DFT results

With PBEsol, we obtain for Ta substituting for Mg in MgC2 (space group P42/mnm) (1 in 16) (remark: doubtful: the result may have an error that comes from the set-up or the analysis) a maximum site-projected spin moment of 0.340 μB. Calculations on a (10-10) slab of Tl<sub>2</sub>MnGeCl<sub>6</sub> (space group R-3, rhombohedral) (8.3 Å film) with r2SCAN (remark: not the ground state) yield a maximum site-projected spin moment of 4.434 μB.